First-principles data

formula  space group  system  theory  result
MgRhZn  P-62m  -  PET-MAD-S 1.6 (machine-learned potential)  average volume per atom 15.9 A^3/atom
InTaO<sub>4</sub>  Cmmm  uniaxial [100] strain of -1%  PET-OMat-S (machine-learned potential)  E<sub>strain</sub> 1.581 meV/atom; uniaxial stress (tension positive) -3.976 GPa
In<sub>2</sub>Ga<sub>3</sub>AsBi<sub>4</sub>  R3m  -  r²SCAN  average volume per atom 32.7 A^3/atom
SiGe  P-6m2  -  r²SCAN  lattice constant a 3.905 angstrom; unit cell dimension c 6.452 angstrom; ρ<sub>calc</sub> 3.925 g/cc; average nearest-neighbor distance 2.380 angstrom; d<sub>min</sub>(Ge–first shell) 2.396 angstrom; maximum distance from Ge to its first-shell neighbors 2.466 angstrom